Cd2SeTe in P4/nmm, (100) surface, 4.2 Å film by DFT (r2SCAN) -> ionization potential (IP) 4.95 eV
CsRbLa2O4 in P-6m2, (11-20) surface, 5.6 Å film by HSEsol -> ionization potential (IP) 3.11 eV
rubidium iodate (110) surface in Pmn21, t_film = 10.9 Å by MS1 -> ionization potential (IP) 5.80 eV
Ga2Al2PSb3 (010) surface in Cm, t_film = 4.2 Å by hybrid DFT (HSE06) -> ionization potential (IP) 5.55 eV